Q: What does HSE06 ΔSCF on r²SCAN+rVV10 geometries give for a surface Zr atom (bonded to H and 6 O; 1.3 Å below the adsorbate-free surface's top heavy atom) beside reacted SiHMe3 (split into C3H9Si (on O) and H (on Zr)) on clean monoclinic ZrO$_{2}$(-111) slab (0.75 nm⁻² coverage) (remark: its lab check passed, but had no case like this; its calibration, in a metal, may not carry over; other products may be lower; less sure for a transition metal in a compound)?
A: The Zr 3d5/2 core ionization energy (relative to the vacuum level of the surface with no adsorbate, calibrated using one experimental peak) is 186.41 eV.

Q: What does PBEsol ΔSCF on r²SCAN+rVV10 geometries give for a Zr atom (in C11H24N3Zr; bonded to 3 N and 5 C, and to O of the surface) of reacted ZrCp(NMe2)3 (turned into C11H24N3Zr (with H from the slab, on O)) on hydroxylated α-cristobalite SiO$_{2}$(101) (single silanols, 4.9 OH/nm²) (0.61 nm⁻² coverage) (remark: its lab check passed, but had no case like this; its calibration, in a metal, may not carry over; other products may be lower; less sure for a transition metal in a compound)?
A: The Zr 3d5/2 core ionization energy (relative to the vacuum level of the surface with no adsorbate, calibrated using one experimental peak) is 186.14 eV.

Task: estimate the HSE06 ΔSCF on r²SCAN+rVV10 geometries result for a Zr atom (bonded to 4 N, and to O of the surface) of intact adsorbed Zr(NEtMe)4 on hydroxylated α-Al2O3(0001), with 15.3 bridging OH per nm² (coverage 0.73 per nm²) (remark: its lab check passed, but had no case like this; its calibration, in a metal, may not carry over; less sure for a transition metal in a compound).
Answer: Zr 3d5/2 core ionization energy (relative to the vacuum level of the surface with no adsorbate, calibrated using one experimental peak) 184.80 eV

Q: What does HSE06 ΔSCF on r²SCAN+rVV10 geometries give for a Zr atom (in C8H25N4Zr; bonded to 4 N, and to 2 O of the surface) of reacted Zr(NMe2)4 (turned into C8H25N4Zr (with H from the slab, on Ga and O)) on amorphous InGaZnO$_{4}$ bearing 6.9 OH groups per square nanometer (0.86 nm⁻² coverage) (remark: its lab check passed, but had no case like this; one small patch, and a learned potential made the glass; the surface is metastable, as it has a lower form; its calibration, in a metal, may not carry over; other products may be lower; less sure for a transition metal in a compound)?
A: The Zr 3d5/2 core ionization energy (relative to the vacuum level of the surface with no adsorbate, calibrated using one experimental peak) is 185.63 eV.

Task: estimate the HSE06 ΔSCF on r²SCAN+rVV10 geometries result for a Zr atom (bonded to 4 O) of gaseous tetramethoxozirconium (Zr(OMe)4) (molecule in vacuo) (remark: its lab check passed, but lacked some of these elements; its calibration, in a metal, may not carry over; less sure for a transition metal in a compound).
Answer: E$_{B}$(Zr 3d5/2) (E$_{vac}$ = 0, calibrated to one experimental line) 186.98 eV

Task: estimate the r²SCAN ΔSCF on r²SCAN+rVV10 geometries result for a Zr atom (bonded to 4 N, and to O of the surface) of intact adsorbed Zr(NMe2)4 on Si(100)-(2×1), with one OH and one H on each dimer, and every OH on the same side of the row (coverage 0.85 per nm²) (remark: its lab check passed, but had no case like this; its calibration, in a metal, may not carry over; at best metastable, as a reacted form is lower; less sure for a transition metal in a compound).
Answer: Zr 3d5/2 core ionization energy (relative to the vacuum level of the surface with no adsorbate, calibrated using one experimental peak) 184.72 eV

Task: estimate the r²SCAN ΔSCF on r²SCAN+rVV10 geometries result for a Zr atom (bonded to 4 Cl, and to 2 O of the surface) of intact adsorbed ZrCl4 on hydroxylated m-HfO$_{2}$(-111) slab with 2.3 singly coordinated and 2.3 bridge-bonded OH groups per nm² of surface (0.76 nm⁻² coverage) (remark: its lab check passed, but had no case like this; its calibration, in a metal, may not carry over; at best metastable, as a reacted form is lower; a bond of the surface opens; less sure for a transition metal in a compound).
Answer: Zr 3d5/2 core ionization energy (relative to the vacuum level of the surface with no adsorbate, calibrated using one experimental peak) 187.38 eV

Q: What does PBEsol ΔSCF on r²SCAN+rVV10 geometries give for a Zr atom (bonded to 4 Cl, and to O and Ru of the surface) of intact adsorbed ZrCl4 on 0.25 ML O(hcp)/Ru(0001)-(2×2) (0.99 nm⁻² coverage) (remark: its lab check passed, but had no case like this; its calibration, in a metal, may not carry over; less sure for a transition metal in a compound)?
A: The Zr 3d5/2 core-level binding energy relative to E$_{F}$ (calibrated against one experimental peak) is 180.64 eV.